First-principles data

At the r2SCAN+rVV10 level, Tl2AsF5 (Cm) shows a net moment of 0.00 μB per atom.